First-principles data

Formula, Space group, System, Theory, Remark, Result
Ba4Ge3O10, #139, +1.5% uniaxial strain along [110], PET-MAD-S 1.6+D3(BJ) (machine-learned potential), -, strain energy 2.300 meV/atom; axial stress under uniaxial loading (tensile positive) 3.750 GPa
ordered Mg0.5Cd0.25Zn0.25O, #115, +0.5% uniaxial strain along [001], BLYP, -, strain energy 0.044 meV/atom; axial stress under uniaxial loading (tensile positive) 0.276 GPa
Ga2AlN3, Imm2, +1% biaxial strain in the (001) plane, PET-OMAD-S (machine-learned potential), -, strain energy 1.747 meV/atom; average in-plane stress (σ_xx + σ_yy)/2 (tensile > 0) 2.488 GPa
Ag-In-Sn compound Ag10InSn, #12, "+3% biaxial strain in the (001) plane, other dimensions held", PET-OMat-S (machine-learned potential), -, strain energy 15.21 meV/atom; average in-plane stress (σ_xx + σ_yy)/2 (tensile > 0) 4.017 GPa
A15 Cr3Ge, -, -3% biaxial strain in the (111) plane, CHGNet 0.3.0 (machine-learned potential), -, strain energy 13.89 meV/atom; average in-plane stress (σ_xx + σ_yy)/2 (tensile > 0) -6.192 GPa
zinc blende MgSe, #216, -1.5% biaxial strain in the (110) plane, MS1, -, strain energy 3.206 meV/atom; average in-plane stress (σ_xx + σ_yy)/2 (tensile > 0) -1.258 GPa
Ni3AgN, Pm-3m, +3% biaxial strain in the (001) plane, HSE06, doubtful, strain energy 2.433 meV/atom; average in-plane stress (σ_xx + σ_yy)/2 (tensile > 0) 2.966 GPa
strontium palladium fluoride (SrPdF6), #225, +1% biaxial strain in the (001) plane, LDA, -, strain energy 1.378 meV/atom; average in-plane stress (σ_xx + σ_yy)/2 (tensile > 0) 1.563 GPa
Ga4HgP4Se, #160, "+1.5% biaxial strain in the (0001) plane, other dimensions held", r2SCAN, -, strain energy 5.543 meV/atom; average in-plane stress (σ_xx + σ_yy)/2 (tensile > 0) 2.626 GPa
silver mercury indium selenide (AgHg2InSe4), #121, -2% biaxial strain in the (001) plane, r2SCAN, -, strain energy 2.708 meV/atom; average in-plane stress (σ_xx + σ_yy)/2 (tensile > 0) -0.754 GPa
2H-Si0.5Ge0.5, -, -2.4% biaxial strain in the (0001) plane, PBEsol, -, strain energy 16.34 meV/atom; average in-plane stress (σ_xx + σ_yy)/2 (tensile > 0) -5.347 GPa
sodium silver chloride (NaAg4Cl5), #139, +1.5% uniaxial strain along [001], r²SCAN+D4, -, strain energy 0.709 meV/atom; axial stress under uniaxial loading (tensile positive) 0.703 GPa
2H-Te2W, -, +0.8% uniaxial strain along [0001], r²SCAN+rVV10, -, strain energy 0.211 meV/atom; axial stress under uniaxial loading (tensile positive) 0.326 GPa
ordered Mg0.2Zn0.8S0.2Se0.8, #119, +2% uniaxial strain along [001], SevenNet-l3i5 (machine-learned potential), -, strain energy 1.196 meV/atom; axial stress under uniaxial loading (tensile positive) 0.836 GPa
ordered BaS0.25Se0.75, #65, -2.4% biaxial strain in the (100) plane, r2SCAN, -, strain energy 10.38 meV/atom; average in-plane stress (σ_xx + σ_yy)/2 (tensile > 0) -1.998 GPa
sodium lead iodide (Na2PbI4), #65, "+2.4% biaxial strain in the (001) plane, other dimensions held", PET-OMat-S (machine-learned potential), -, strain energy 2.890 meV/atom; average in-plane stress (σ_xx + σ_yy)/2 (tensile > 0) 0.441 GPa
ordered Hg0.4Cd0.6S0.8Se0.2, #160, +3% biaxial strain in the (0001) plane, vdW-DF2, -, strain energy 10.79 meV/atom; average in-plane stress (σ_xx + σ_yy)/2 (tensile > 0) 1.982 GPa
Zr-Cu-Ni-Ga compound ZrCu2Ni2Ga, #44, -1% biaxial strain in the (001) plane, PET-OMat-S (machine-learned potential), -, strain energy 1.406 meV/atom; average in-plane stress (σ_xx + σ_yy)/2 (tensile > 0) -1.723 GPa
hexagonal-diamond Ge, P63/mmc, +2.4% biaxial strain in the (11-20) plane, rSCAN, -, strain energy 13.28 meV/atom; average in-plane stress (σ_xx + σ_yy)/2 (tensile > 0) 3.741 GPa
titanium aluminum carbide (Ti2AlC), #166, "-1.5% biaxial strain in the (11-20) plane, other dimensions held", PET-OMat-S (machine-learned potential), -, strain energy 6.519 meV/atom; average in-plane stress (σ_xx + σ_yy)/2 (tensile > 0) -5.136 GPa
beta-Ag2CdI4, #121, +2.4% biaxial strain in the (100) plane, GFN1-xTB (tight binding), -, strain energy 1.885 meV/atom; average in-plane stress (σ_xx + σ_yy)/2 (tensile > 0) 0.325 GPa
TeSe3O, P1, +1% biaxial strain in the (010) plane, PBEsol, -, strain energy 0.393 meV/atom; average in-plane stress (σ_xx + σ_yy)/2 (tensile > 0) 0.262 GPa
vanadium telluride (VTe2), #164, +2.4% shear strain between [1-100] and [0001], LDA, doubtful, strain energy 0.899 meV/atom; shear stress 0.562 GPa
wurtzite MgTe, -, -0.75% biaxial strain in the (0001) plane, r2SCAN, -, strain energy 0.806 meV/atom; average in-plane stress (σ_xx + σ_yy)/2 (tensile > 0) -0.520 GPa